wurtzite GaN (space group P6₃mc, hexagonal), point defect Tiᵢ, charge +3, spin 1/2, about Cs symmetry, nucleus: Ga with 4 N at 1.91 to 2.01 Å, 2.81 Å from the atom with the most spin
functional: HSE06
remark: the isotropic part lacks core polarization
⁶⁹Ga isotropic hyperfine coupling: 34.9 MHz
dipolar hyperfine coupling T(⁶⁹Ga) (A∥ = A_iso + 2T): 1.23 MHz